A surface Si atom (bonded to F and 3 Si, and to N of the adsorbate; 1.1 Å below the adsorbate-free surface's top heavy atom) beside intact adsorbed Ta(NMe2)5 on F–Si(100)(2×1) with one Si–F bond per dimer atom (surface concentration Γ = 0.85 nm⁻²) was studied in r²SCAN+rVV10 (remark: at best metastable, as a reacted form is lower), where its bond length Si-F equals 1.93 Å, its shortest bond length Si-Si equals 2.39 Å, its longest bond length Si-Si equals 2.55 Å and its bond length Si-N (to the adsorbate) equals 1.88 Å.